Calculated properties

[r2SCAN meta-GGA] KNaNpO3 (No. 12): mean atomic volume = 16 Å³/atom
[HSE06+D3] RhMo2Te4 (P-1): mean atomic volume = 23 Å³/atom
[r2SCAN+U] Cu3SnO5 (No. 19): mean atomic volume = 11 Å³/atom
[r2SCAN meta-GGA] LiCo2Rh (No. 12): mean atomic volume = 12 Å³/atom
[r2SCAN+rVV10] Na2CdGeS4 (No. 31): mean atomic volume = 25 Å³/atom
[r2SCAN meta-GGA] CaNb3O8 (No. 8): mean atomic volume = 14 Å³/atom
[r2SCAN meta-GGA] YNb3C3 (No. 221): mean atomic volume = 14 Å³/atom
[r2SCAN meta-GGA] In3C2F (No. 143): mean atomic volume = 19 Å³/atom
[r2SCAN+rVV10] Cu3SF (P-62c): mean atomic volume = 14 Å³/atom
[r2SCAN+U] LuCuO3 (No. 62): mean atomic volume = 11 Å³/atom
[r2SCAN meta-GGA] Sc3WN5 (No. 119): mean atomic volume = 13 Å³/atom
[r2SCAN+U] Sr2NiRhO6 (I4/m): mean atomic volume = 12 Å³/atom